At the r²SCAN level, Si4GeSn3 (Cm) shows a formation enthalpy of 0.11 eV/atom.

At the PBE+D3(BJ) level, Bi4SSeTe4 (C2/m) (at 2 GPa) shows a unit-cell edge length a of 19.45 angstrom, a length of lattice vector b of 4.224 angstrom, a c of 7.314 angstrom, a density of 8.118 g cm⁻³, a mean nearest-neighbour distance of 3.002 angstrom and a shortest S–neighbor distance in the first coordination shell of 2.979 angstrom.

According to PBEsol, Ni<sub>2</sub>GeSi (P2<sub>1</sub>/m, #11) (-1.2% uniaxial strain along [100]) has an average volume per atom of 12.4 A^3/atom.

At the SevenNet-l3i5 (machine-learned potential) level, Hf<sub>3</sub>Ta<sub>3</sub>Al<sub>6</sub>C<sub>10</sub> (P-3m1, #164) shows a formation enthalpy of -0.51 eV/atom.